{"formula": "MgF2(110)", "case": "ligand transfer F* + Al(CH3)3 → CH3* + AlF(CH3)2, which hands CH3 to a top Mg atom (originally bonded to 5 F; already with 1 CH3 in place of as many F), 1.58 nm² cell", "xc": "rev-vdW-DF2//r2SCAN+rVV10", "remark": "not checked against measurements; the product has a lower form", "reaction energy from the separated reactants to the separated products [eV]": 1.97}
{"formula": "N2H4* → NH2NH* + H* on Ir(211) at a MeCp precoverage of 1.6 nm⁻²", "case": "1.82 nm² cell", "xc": "RPBE//rev-vdW-DF2", "remark": "any barrier to entering the layer is left out", "apparent activation barrier, referenced to the gas-phase reactant [eV]": -0.10}
{"formula": "Pd2Al3", "sg": "P-3m1, #164", "case": "unsupported (11-20) film with a thickness of 0.84 nm, made, 4 atomic layers, 300 K, current along [0001]", "xc": "r²SCAN", "remark": "not checked against measurements", "ballistic conductance per unit width G/W [G₀/nm]": 6.46, "specific ballistic conductance G_b/A [×10¹⁵ S/m²]": 0.593, "conductance per unit cross section relative to bulk in the ballistic limit": 1.37, "conductivity relative to bulk at the same constant relaxation time": 1.11}
{"formula": "pyridine adsorbed on AlN(10-10), with one F on each top Al and one H on each top N", "case": "coverage 1.08 per nm², intact", "xc": "r2SCAN+rVV10", "d_min(H···N) for N-H···N hydrogen bonds donated by the surface [Å]": 1.83}
{"formula": "B(CH3)3 + PH3 → CH3B(CH3)PH2 + CH4 (gas-phase protonolysis)", "xc": "transition-state theory with Eckart tunneling on ωB97M-V//ωB97X-D3(BJ)", "remark": "this method missed its lab check on rates", "log10(k_∞/cm³ molecule⁻¹ s⁻¹) at 100 °C": -31.4, "log10(k_∞/cm³ molecule⁻¹ s⁻¹) at 200 °C": -27.7, "log10(k_∞/cm³ molecule⁻¹ s⁻¹) at 300 °C": -25.2, "log10(k_∞/cm³ molecule⁻¹ s⁻¹) at 400 °C": -23.4}
{"formula": "near-interface O vacancy in HfO2/Ge(001)", "case": "3.4 Å into the amorphous HfO2 from interface 1, the upper (001) face of Ge against HfO2, at a site bonded to 3 Hf, Fermi level at the VBM of Ge, against O2 molecules", "xc": "HISS", "remark": "one site in one model; a lower structure may be missing; not checked against measurements", "formation energy of the +2 charge state [eV]": 1.61}
{"formula": "AlAs", "sg": "F-43m, #216", "case": "As recoil, bonded to 4 Al, 144-atom cell at 0 K, kicked along [-0.08 -1 -0.75], 33° from pointing at a bonded neighbour, on a line that passes 0.6 Å from the As atom 4.0 Å ahead", "xc": "r2SCAN molecular dynamics", "remark": "not checked against measurements", "threshold displacement energy for any permanent damage [eV]": 44.8, "E_d (Frenkel defect, not necessarily of the primary knock-on atom) [eV]": 44.8}
{"formula": "(-111) surface of monoclinic HfO2, hydroxylated with 2.3 terminal and 2.3 bridging OH plus 2.3 H2O per nm²", "case": "reaction O-H* + WF6 → O-WF5* + HF (first ligand exchange), 1.31 nm² cell", "xc": "r2SCAN+rVV10", "remark": "not checked against measurements; includes a rearrangement of the surface", "reactant adsorption energy (negative if bound) [eV]": -2.80}
{"formula": "amorphous indium gallium oxide with an atomic In:Ga ratio of 1:1", "case": "O atom (neighbours Ga at 2.00 Å (which has 5 O), In at 2.09 Å (5 O), In at 2.13 Å (6 O)), defect-free, quenched sample 7, 1 eV broadening, energy scale calibrated to ZnO's measured peak", "xc": "r2SCAN with a full core hole", "remark": "not checked against measurements; a learned potential made the glass", "O K-edge XANES peak height (absolute cross section, peak 1 of 2) [Mb]": 1.01, "O K-edge XANES peak height (absolute cross section, 2nd of 2 peaks) [Mb]": 0.75}
{"formula": "cubic zinc-blende ZnO with 8.33% of the cations substituted by Co", "case": "stress-free, one quasi-random Zn44Co4O48 cell", "xc": "r2SCAN+rVV10", "remark": "an electronic state is unsure", "mean net Bader charge of Zn [e]": 1.28, "mean net Bader charge of Co [e]": 1.27, "mean net Bader charge of O [e]": -1.28}
{"formula": "HfZrO4", "sg": "Pc", "case": "F on O's site, polar orthorhombic phase, Hf and Zr in alternate (001) planes, charge -1, at a 3-fold site of O, C1 symmetry", "xc": "RPBE at r2SCAN's lattice", "mean separation of the defect's fluorine atom from 2 neighbouring zirconium atoms [Å]": 2.224}
{"formula": "amorphous In-Ga-Zn oxide (In:Ga:Zn = 1:4:1)", "case": "Ga atom (bonded to 4 O at 1.81 to 1.90 Å) (the highest in coupling of 3 such), defect-free, quenched sample 6", "xc": "r²SCAN", "remark": "such values missed their lab check; a learned potential made the glass", "⁷¹Ga quadrupolar coupling constant C_Q [MHz]": 15.2, "asymmetry parameter of the nuclear quadrupole interaction": 0.07}
{"formula": "Hf(NMe2)4 adsorbed on bare rutile GeO2(110)", "case": "coverage 0.93 per nm², intact", "xc": "r2SCAN+rVV10", "remark": "at best metastable, as a reacted form is lower in r2SCAN+rVV10", "surface preparation energy (distortion to the adsorption geometry) [eV]": 0.82, "adsorbate distortion energy [eV]": 2.24, "interaction energy of the deformed adsorbate and surface [eV]": -5.52, "nonlocal correlation contribution to the adsorption energy (dispersion) [eV]": -1.09}
{"formula": "C", "sg": "Fd-3m, #227", "case": "Zr at a substitutional site, net spin 0 μB at charge 0 and 1 μB at charge -1", "xc": "HSE", "remark": "such barriers missed their lab check, and real ones can be far lower", "classical barrier for electron capture at charge state 0 (configuration-coordinate diagram) [eV]": 0.03}
{"formula": "an extra Sn atom in silicon-rich hydrogenated amorphous silicon nitride (SiN:H) with 13% H", "case": "charge +1, Fermi level at mid-gap, mean over cells' lowest sites", "xc": "DD-PBE0 on r2SCAN geometries", "remark": "not checked against measurements; the glass is a bond-switching model", "insertion energy relative to an isolated Sn atom [eV]": -0.44}
{"formula": "C interstitial near the interface of SiO2 on the (0001) and (000-1) faces of 4H-SiC, model 3", "case": "4.9 Å into the amorphous SiO2 from interface 1, the Si face, (0001), of 4H-SiC against SiO2, bonded to 1 O + 1 Si at charge +2, bonded to 1 O + 2 Si at charge -1", "xc": "r²SCAN", "remark": "one site in one model; a lower electronic state wasn't relaxed; includes a wider rearrangement of the stack; the same calculation in HSE06 missed its lab check", "effective correlation energy U (negative for negative-U behavior), charge state -1 [eV]": 2.17}
{"formula": "α-cristobalite SiO2(101) with single silanols (one OH per surface Si) at 4.9 per nm²", "case": "reaction O-Cr(acac)2* + H2O → O-Cr(OH)(acac)* + Hacac (co-reactant's ligand exchange; following O-H* + Cr(acac)3 → O-Cr(acac)2* + Hacac; the grafted Cr is bonded to one O and one OH of the surface), 1.63 nm² cell", "xc": "ωB97M-V//r2SCAN+rVV10", "remark": "r2SCAN+rVV10 missed its lab check on barriers; a lower path may exist; the path ends above the lowest product, and the step's own rise may be far lower; the saddle may be that of another motion", "overall reaction barrier, maximum energy rise from any state to a subsequent state, including product desorption [eV]": 3.02}
{"formula": "H-saturated Si(100)-2×1 (two H per dimer, one on each Si)", "case": "reaction Si-H* + SiH2(NHtBu)2 → Si-NHtBu* + SiH3(NHtBu) (ligand's swap with surface hydrogen), 1.18 nm² cell", "xc": "r2SCAN+rVV10", "vibrational zero-point contribution to the energy barrier from the adsorbed state [eV]": 0.01, "zero-point energy correction to the transition-state energy relative to the separated reactants [eV]": 0.00, "ZPE correction to the pre-reaction adsorption energy [eV]": 0.00, "reaction zero-point energy change ΔZPE (infinitely separated reactants to infinitely separated products) [eV]": -0.03}
{"formula": "the reaction CHCHCHCHCH* + O* → CHCHCHCHC* + OH* on Pt(111)", "xc": "optB88-vdW//rev-vdW-DF2", "remark": "not checked against measurements", "reaction energy with each species adsorbed separately [eV]": -0.03}
{"formula": "gaseous GaMe(SMe)", "case": "name: (methanethiolato)(methyl)gallium", "xc": "binary-encounter-Bethe (BEB) theory on G0W0 levels//ωB97X-D3(BJ)", "remark": "not checked against measurements", "Maxwellian electron-impact ionization rate coefficient at T_e = 2 eV [m³/s]": 8.3e-16, "Maxwellian electron-impact ionization rate coefficient at T_e = 3 eV [m³/s]": 5e-15, "Maxwellian electron-impact ionization rate coefficient at T_e = 5 eV [m³/s]": 2.6e-14, "Maxwellian electron-impact ionization rate coefficient at T_e = 10 eV [m³/s]": 1.2e-13}
{"formula": "amorphous Ga-Zn oxide (Ga:Zn = 1:5)", "case": "O atom (bonded to 1 Ga and 3 Zn; 3.04 Å from the defect) at an O vacancy (charge 0; the missing O was bonded to 1 Ga and 3 Zn; nearest metals Ga at 1.4 Å, Zn at 1.7 Å, Zn at 2.0 Å, Zn at 2.3 Å and Zn at 3.4 Å)", "xc": "r²SCAN", "remark": "not checked against measurements; a learned potential made the glass; with the core hole its sign may differ", "O 1s XPS binding energy shift (initial-state approximation) referenced to the mean of all O sites in the defect-free film [eV]": -0.14, "initial-state O 1s core-level binding energy shift relative to the same atom in the defect-free structure [eV]": -0.02}
{"formula": "ordered Sc0.125Al0.875N", "sg": "Cm, #8", "case": "Li atom occupying an Al lattice site, an ordered alloy, on the 2a site with 4 N neighbours at a mean 1.91 Å, in the growth that favours it most, with chemical potentials relative to the elements of -0.56 eV for Li and -2.23 eV for Al", "xc": "r2SCAN with HSE06 band edges", "remark": "a lower state may be missing; the host itself is unstable; the chemical potentials are unsure; not checked against measurements", "energy of formation for net charge -2 with the electron chemical potential at the VBM [eV]": 7.38, "defect formation energy at mid-gap [eV]": 2.03}
{"formula": "reaction Ru(C2H5)(C5H5)(CO)2 + TiCl4 → RuCl(C5H5)(CO)2 + Ti(C2H5)Cl3 in the gas phase", "xc": "ωB97M-V//ωB97X-D3(BJ)", "remark": "not checked against measurements", "enthalpy of reaction at 298 K [kJ mol⁻¹]": 44.3, "reaction free energy ΔG at 100 °C and 1 bar [kJ mol⁻¹]": 33.2, "reaction free energy ΔG at 200 °C and 1 bar [kJ mol⁻¹]": 30.6, "reaction free energy ΔG at 300 °C and 1 bar [kJ mol⁻¹]": 27.9, "reaction free energy ΔG at 400 °C and 1 bar [kJ mol⁻¹]": 25.2}
{"formula": "interstitial H in amorphous In-Ga-Zn oxide (In:Ga:Zn = 4:1:1)", "case": "174-atom sample no. 3, Fermi level at the conduction band minimum, against ½H2", "xc": "DD-PBE0", "remark": "a learned potential made the glass; not checked against measurements", "ΔE_f of the most stable configuration among the sites, q = +1 [eV]": -0.98}